When yttrium rhodium phosphide (YRh2P2) [P4/nmm, #129] (+2% uniaxial deformation along [001], cell otherwise fixed) is calculated with r²SCAN, the average DOS within approximately ±0.2 eV of the Fermi level is 0.471 states/eV per atom and the applied uniaxial stress (σ > 0 for tension) is 5.062 GPa.